Relaxed structures from a DFT study of these cases:
- H2 adsorbed on amorphous MoO3 with 4.1 OH per nm² (a model of molybdenum's native oxide), carrying the product of O-H* + Ru(EtCp)(NC4H4) → O-Ru(EtCp)* + pyrrole
- the reaction Ru(EtCp)* + H2 → RuH* + EtCpH on amorphous MoO3 with 4.1 OH per nm² (a model of molybdenum's native oxide), carrying the product of O-H* + Ru(EtCp)(NC4H4) → O-Ru(EtCp)* + pyrrole
- the reaction Ru(EtCp)* + H2 → RuH(EtCp)* + H* (with that H on an atom that held the fragment) on amorphous MoO3 with 4.1 OH per nm² (a model of molybdenum's native oxide), carrying the product of O-H* + Ru(EtCp)(NC4H4) → O-Ru(EtCp)* + pyrrole

They can include metastable forms and reference structures, such as a clean host or a free molecule. Learned potentials proposed many of the starting structures, and made any amorphous part.

A slab (C7H14Mo24O75Ru), relaxed in r2SCAN+rVV10 with the first 43 atoms held:
121
Lattice="13 0 0 -6.5 11.2583 0 0 0 30" pbc="T T F"
O -2.151 4.494 6
O -0.95 9.185 7.229
O 8.567 1.091 7.396
Mo -2.117 4.834 7.626
O -1.539 6.527 7.747
O 6.435 5.624 7.984
O 9.152 5.327 8.115
O -0.499 4.087 8.322
O 10.257 3.019 8.43
O 5.813 8.746 8.506
O 2.169 2.164 8.592
O 3.189 4.625 8.637
Mo -1.074 8.255 8.609
O 0.763 7.199 8.722
Mo 8.963 1.84 8.828
O 2.924 8.847 8.979
O 7.749 3.328 9.081
Mo 7.602 5.463 9.164
O -2.623 8.65 9.317
O 4.824 2.537 9.488
Mo 2.947 3.269 9.6
O 0.022 9.267 9.84
O 9.829 0.616 9.915
O -0.38 1.605 9.937
O 7.693 7.056 9.885
Mo 1.635 8.255 9.87
Mo -0.291 3.282 9.985
O -5.095 9.765 10.029
O 7.378 1.193 10.089
Mo 6.277 8.704 10.109
O -2.503 11.09 10.23
Mo 6.331 2.698 10.397
O 1.331 3.843 10.587
O 6.424 4.612 10.554
O -1.199 6.78 10.633
O 5.244 7.024 10.683
O 5.21 9.742 10.908
Mo -3.538 9.984 10.949
O 9.081 5.018 10.977
O -1.529 3.874 11.064
O 2.178 7.141 11.236
O 3.85 4.557 11.278
O 2.118 9.838 11.312
O 3.051 2.061 11.453
Mo 9.031 0.246 11.62
O 9.121 2.453 11.701
Mo 4.905 5.763 11.892
O -2.713 8.583 11.982
O 5.98 2.434 12.054
Mo 9.693 4.047 12.268
Mo -1.502 7.229 12.257
O -4.083 10.921 12.337
O 7.134 8.313 12.366
O 10.337 0.176 12.65
O 0.159 7.74 12.753
O 7.581 0.536 12.861
O -2.11 5.726 12.942
Mo 2.858 1.735 13.15
O 0.95 2.232 13.13
O 6.123 5.158 13.08
O 3.896 6.664 13.093
Mo 1.958 7.05 13.22
O 4.575 0.722 13.618
O 11.138 3.016 13.552
O 8.635 4.376 13.614
O 3.476 3.129 13.854
O 1.443 5.574 13.853
Mo 6.326 1.166 14.012
Mo 7.115 8.381 14.1
Mo -0.492 2.168 14.261
O -1.851 8.021 14.437
O 2.161 8.183 14.485
O 12.118 0.519 14.558
O 6.598 2.808 14.655
O 5.651 9.135 14.732
O -4.481 9.2 14.748
O 7.309 6.722 14.826
O 2.191 0.808 14.887
Mo 6.778 4.772 14.899
H -2.192 10.767 14.894
H 2.801 9.558 15.064
O 6.591 0.178 15.345
O 3.263 10.383 15.374
O 5.396 4.961 15.797
H 8.564 6.899 15.797
O -2.419 10.404 15.781
O -0.199 2.847 15.876
H -0.954 4.689 15.941
Mo -2.406 8.41 16.016
O -1.625 5.373 16.101
Mo 4.885 10.418 16.221
O 8.115 4.586 16.287
O -3.615 6.929 16.359
Mo -4.328 11.074 16.376
O -6.031 10.656 16.596
Mo 9.795 4.828 16.996
O 11.257 0.668 17.115
O 10.34 3.149 17.146
O -1.131 8.13 17.054
O 4.774 9.195 17.375
O -3.762 9.351 17.381
O 2.53 0.919 17.599
H -4.475 8.796 17.715
Ru -0.897 2.39 17.801
H 1.748 3.206 18.481
O 9.732 5.368 18.601
C 0.792 3.011 18.943
H -0.255 5.005 18.9
C -0.265 3.954 19.148
H 9.439 1.119 19.201
H 0.901 0.815 19.377
C 0.345 1.738 19.432
C -1.349 3.239 19.759
C -0.989 1.876 19.942
H 10.673 3.662 19.94
H 4.971 11.098 19.988
C 9.665 0.991 20.261
C 11.158 0.771 20.469
H 9.103 0.131 20.625
H 9.308 1.871 20.798
H 11.378 0.654 21.537

A slab (H6Mo24O75Ru, net moment 2 μB), relaxed in r2SCAN+rVV10 with the first 43 atoms held:
106
Lattice="13 0 0 -6.5 11.2583 0 0 0 30" pbc="T T F"
O -2.151 4.494 6
O -0.95 9.185 7.229
O 8.567 1.091 7.396
Mo -2.117 4.834 7.626
O -1.539 6.527 7.747
O 6.435 5.624 7.984
O 9.152 5.327 8.115
O -0.499 4.087 8.322
O 10.257 3.019 8.43
O 5.813 8.746 8.506
O 2.169 2.164 8.592
O 3.189 4.625 8.637
Mo -1.074 8.255 8.609
O 0.763 7.199 8.722
Mo 8.963 1.84 8.828
O 2.924 8.847 8.979
O 7.749 3.328 9.081
Mo 7.602 5.463 9.164
O -2.623 8.65 9.317
O 4.824 2.537 9.488
Mo 2.947 3.269 9.6
O 0.022 9.267 9.84
O 9.829 0.616 9.915
O -0.38 1.605 9.937
O 7.693 7.056 9.885
Mo 1.635 8.255 9.87
Mo -0.291 3.282 9.985
O -5.095 9.765 10.029
O 7.378 1.193 10.089
Mo 6.277 8.704 10.109
O -2.503 11.09 10.23
Mo 6.331 2.698 10.397
O 1.331 3.843 10.587
O 6.424 4.612 10.554
O -1.199 6.78 10.633
O 5.244 7.024 10.683
O 5.21 9.742 10.908
Mo -3.538 9.984 10.949
O 9.081 5.018 10.977
O -1.529 3.874 11.064
O 2.178 7.141 11.236
O 3.85 4.557 11.278
O 2.118 9.838 11.312
O 3.043 2.049 11.442
Mo 9.034 0.243 11.626
O 9.138 2.446 11.714
Mo 4.917 5.754 11.9
O -2.699 8.606 11.995
O 5.973 2.431 12.052
Mo 9.692 4.052 12.264
Mo -1.498 7.247 12.255
O -4.103 10.897 12.34
O 7.11 8.25 12.391
O 10.341 0.173 12.664
O 7.57 0.523 12.846
O 0.166 7.73 12.767
O 0.811 2.001 12.949
O -2.155 5.779 12.95
Mo 2.798 1.705 13.127
O 6.095 5.152 13.121
O 3.874 6.648 13.095
Mo 1.93 6.94 13.205
O -1.819 3.182 13.535
O 4.507 0.789 13.631
O 8.606 4.385 13.58
O 1.382 5.413 13.661
O 3.237 3.154 13.848
Mo 6.3 1.143 14
Mo 7.14 8.351 14.12
Mo -0.503 2.22 14.185
O -1.83 8.112 14.527
O 2.083 7.929 14.601
O 6.653 2.747 14.655
O -4.4 9.101 14.663
O 11.8 0.751 14.836
O 5.782 9.332 14.782
O 2.071 0.831 14.884
Mo 6.856 4.729 14.938
O 7.236 6.73 14.911
H -2.329 10.854 14.966
H 2.695 9.16 15.2
O 6.521 0.106 15.302
O 3.18 9.976 15.565
O 0.112 2.985 15.665
O -2.574 10.503 15.848
O 5.498 4.833 15.884
H -0.713 4.906 15.908
O -1.489 5.471 16.044
H 8.555 6.859 15.998
Mo -2.513 8.479 16.061
O 8.302 4.493 16.208
Mo 4.806 10.096 16.345
Mo 2.094 0.026 16.485
O -3.577 6.907 16.457
O -6.2 11.066 16.82
O 10.715 3.047 16.893
Mo 10.024 4.674 16.904
Ru -0.855 1.653 16.981
O -1.277 8.313 17.165
O 4.961 8.761 17.332
O -4.022 9.464 17.325
O 10.984 0.231 17.48
O 2.593 1.175 17.583
H -4.661 9.004 17.88
H -0.399 2.249 18.358
O 9.946 5.089 18.528
